Crystal  Symmetry  System  Theory  Remark  Result
gaseous ZnMe(NSi2H6)  -  name: (disilylamido)(methyl)zinc  binary-encounter-Bethe (BEB) theory on Hartree-Fock orbitals with an ωB97M-V threshold  this method missed its lab check  peak total electron-impact ionization cross section 15.4 Å²
OH/NH-terminated β-Si3N4(0001) (6.0 OH nm⁻², 6.0 NH nm⁻²)  -  those unreacted N-H bonds that were held in place (7 per cell) around the step O-H* + HfCl4 → O-HfCl3* + HCl, 1.5 nm² supercell  finite-field PBEsol  not checked against measurements; the product may have lower forms; each bond is taken as a local mode  summed infrared intensity of their stretches (after the step, field normal to the surface) 73 km/mol
Ti2AlC  P63/mmc  V_Ti–N complex, N surrounded by 2 Al and 2 Ti, one Al transferred from the Al to the Ti sublattice, including the cost of creating the vacancy, N from NH3 decomposition with H2 evolution, removed Ti relative to the pure element  r2SCAN+rVV10 on rescaled r2SCAN geometries  not checked against measurements  solution energy (without zero-point energy) 3.90 eV; solution energy (with zero-point energy from r2SCAN) 3.46 eV
α-cristobalite SiO2(101) slab with single (Q3) silanols at a coverage of 4.9 nm⁻²  -  C atom (in C8H17CoN2; bonded to H, N and 2 C; one of 2 alike) of the adsorbed product of the step O-H* + Co(iPr-amd)2 → O-Co(iPr-amd)* + HiPr-amd (iPr-amd = N,N'-diisopropylacetamidinato), coverage = 0.61/nm2  r2SCAN+rVV10  the product may have lower forms  bond length C-H 1.10 Å; bond length C-N 1.46 Å; shortest bond length C-C 1.52 Å; longest bond length C-C 1.53 Å; height above the adsorbate-free surface's top heavy atom 2.3 Å
Zn transport along the Σ7 symmetric tilt grain boundary of fcc Rh (boundary plane (321), tilt axis [-111])  -  -  DFT-r2SCAN  this method missed its lab check  energy of the substitutional Zn above the most stable state of Zn there 0.00 eV; energy of the pair of substitutional Zn and a vacancy on Rh sites above the most stable state of Zn there 0.88 eV; energy of the Zn interstitial or interstitialcy above the most stable state of Zn there 1.06 eV
Si(110):F (1 F per top Si)  -  etch step (*Si)(*SiF)SiF2 + H(g) → (*SiF)SiHF2 + *Si• (H• breaking the Si-Si back bond; once the site has reacted with 1 F2), 1.25 nm² supercell  r2SCAN+rVV10  -  change in the cell's outward dipole (after the step, with any gaseous product gone, from the surface before the step) 0.09 e Å
indium gallium oxide (amorphous, 3 In per 1 Ga)  -  O atom (bonded to 3 In and 1 Ga; 2.74 Å from the defect) at interstitial H (charge -1; as H on metal; nearest metals In at 1.7 Å, In at 2.1 Å, In at 2.9 Å, Ga at 3.0 Å and In at 3.6 Å)  LAK on r2SCAN geometries  such values missed their lab check; a learned potential made the glass; usually not the lowest form at this charge; includes a lasting rearrangement of the glass  quadrupole coupling C_Q of ¹⁷O 2.66 MHz
Si(SiH3)3-H + HO2⁻ reaction (aqueous Si-H oxidation, cluster model of Si)  -  4 additional explicit water molecules, 1 M etchant, stepwise oxidation  ωB97M-V/SMD//B3LYP-D4  this method missed its lab check; probably too high, as this functional overestimates saddles with a long O-O bond  gas-phase electronic part of the Gibbs energy barrier at 25 °C -19.8 kJ/mol; continuum solvation part of the Gibbs energy barrier at 25 °C 69.2 kJ/mol; zero-point part of the Gibbs energy barrier at 25 °C -1.8 kJ/mol; thermal enthalpy part of the Gibbs energy barrier at 25 °C 3.8 kJ/mol; entropic (-TΔS) part of the Gibbs energy barrier at 25 °C 45.3 kJ/mol
hydroxylated (010) surface of β-Ga2O3 with OH densities of 5.8 nm⁻² (terminal) and 5.8 nm⁻² (bridging)  -  Al atom (in C4H10AlO; bonded to O and C, and to 3 O of the surface) of the adsorbed product of the step O-H* + AlMe2(OiPr) → O-AlMe(OiPr)* + CH4, coverage = 0.73/nm2  HSE06 ΔSCF on r2SCAN+rVV10 geometries  its lab check passed, but had no case like this; its calibration, in a metal, may not carry over; the product may have lower forms  core-level Al 2p3/2 binding energy (from the vacuum level of the adsorbate-free surface, calibrated to one measured line) 78.92 eV
InGaZnO4  P2/m  Hf on In's site next to a vacancy of Ga, with its cations ordered, on the In site with 6 O neighbours at a mean 2.19 Å, net spin 0 μB at charge +2 and 1 μB at charge +1, in a metastable form at charge +2 and +1  DFT-r2SCAN  the same atoms are lower as another defect; the spin is unsure; may be a broken-symmetry spin state; such values missed their lab check  emission width at 0 K (electron capture at charge +2) 0.37 eV
CH3CH2I* → CH2CH2I* + H* on Cp-precovered Ir(111) (1.9 Cp/nm²)  -  1.61 nm² surface supercell  harmonic transition-state theory on rev-vdW-DF2  this method missed its lab check on clean surfaces' barriers; the layer has a lower arrangement that the search missed; further bonds break past the saddle  log10 of the forward rate constant in s⁻¹ (200 °C) 11.0; log10 of the forward rate constant in s⁻¹ (300 °C) 11.3; log10 of the forward rate constant in s⁻¹ (400 °C) 11.6; log10 of the backward rate constant in s⁻¹ (300 °C, per site at unit coverages) 10.1
gaseous VCl3(OEt)  -  name: trichloro(ethoxo)vanadium  binary-encounter-Bethe (BEB) theory on G0W0 levels//ωB97X-D3(BJ)  not checked against measurements  total electron-impact ionization cross section at 10 eV 0.0191 Å²; total electron-impact ionization cross section at 12 eV 0.235 Å²; total electron-impact ionization cross section at 15 eV 2.51 Å²; total electron-impact ionization cross section at 20 eV 7.27 Å²; total electron-impact ionization cross section at 30 eV 13.9 Å²; total electron-impact ionization cross section at 50 eV 19.5 Å²